With HSE06, we obtain for Be on B's site next to a vacancy of B in h-BN [P63/mmc] (at the measured lattice, charge -1, spin 1/2, about C1 symmetry, nucleus: B with 3 N at 1.42 to 1.50 Å, 4.08 Å from the atom with the most spin) (remark: in a test radical the isotropic part was over 25% off the all-electron value) an isotropic ¹¹B hyperfine coupling a of 9.05 MHz and an axial ¹¹B hyperfine coupling b (A∥ = a + 2b) of 1.42 MHz.